Calculated properties

- polar orthorhombic (Pca21) ZrO2, (101) film at +1% biaxial strain, uniform polarization reversal with the polar and spacer layers swapping roles: r2SCAN+rVV10 (remark: not checked against measurements) ½ΔP on switching, c-axis component 51.0 μC/cm², out-of-plane spontaneous polarization 36.3 μC/cm²
- polar orthorhombic Hf$_{0.5}$Zr$_{0.5}$O$_2$ (space group Pca2₁), (011) film at +2% biaxial strain, one quasi-random Hf16Zr16O64 cell, uniform polarization reversal through the tetragonal structure: r2SCAN (remark: not checked against measurements; the tetragonal structure is distorted) ½ΔP on switching, c-axis component 45.3 μC/cm²
- BeO (wurtzite), Zn content 8.33% of cation sites, stress-free, one quasi-random Be44Zn4O48 cell, uniform polarization reversal through the layered hexagonal structure: PBEsol ½ΔP on switching, c-axis component 119.2 μC/cm²
- wurtzite AlN co-doped with Ga (12.5% of cation sites) and Gd (12.5% of cation sites), stress-free, one quasi-random Al36Ga6Gd6N48 cell, uniform polarization reversal through the layered hexagonal structure: LDA ½ΔP on switching, c-axis component 126.7 μC/cm²
- aluminum-doped wurtzite ZnO (4.17% of the cation sites) with 2.08% compensating cation vacancies, stress-free, one quasi-random Zn45Al2O48 cell, uniform polarization reversal through the layered hexagonal structure: r2SCAN+rVV10 ½ΔP on switching, c-axis component 85.5 μC/cm², mean anion displacement relative to the cations 1.242 Å, average dynamical charge per anion along the switching path -2.00 e
- ZnS (wurtzite), Mg content 33.3% of cation sites, stress-free, one quasi-random Zn32Mg16S48 cell, uniform polarization reversal through the layered hexagonal structure: r2SCAN ½ΔP on switching, c-axis component 60.6 μC/cm²